Calculated properties

Calculations on BiNbLi₂O₆ in R3, rhombohedral with SevenNet-l3i5 (machine-learned potential) yield a G_Hill of 19.20 GPa, a Hill Young's modulus E_H of 52.62 GPa, an elastic stiffness constant C11 of 155.9 GPa, an elastic stiffness constant C12 of 84.94 GPa, an elastic stiffness constant C13 of 20.74 GPa and an elastic stiffness constant C33 of 92.42 GPa.